Calculations on a surface Mo atom (bonded to 2 O and 10 Mo, and to Ru of the adsorbate; 1.1 Å below the adsorbate-free surface's top heavy atom) beside intact adsorbed (benzene)(1,3-cyclohexadiene)ruthenium on Mo(110) with half a monolayer of O adsorbed at three-fold hollows in a (2×1) pattern (coverage 0.89 per nm²) with r²SCAN+rVV10 (remark: partly dissociated, with a bond stretched by over 18%; at best metastable, as a reacted form is lower) yield a shortest bond length Mo-O of 2.03 Å, a longest bond length Mo-O of 2.10 Å, a shortest bond length Mo-Mo of 2.57 Å, a longest bond length Mo-Mo of 3.14 Å and a bond length Mo-Ru (to the adsorbate) of 2.72 Å.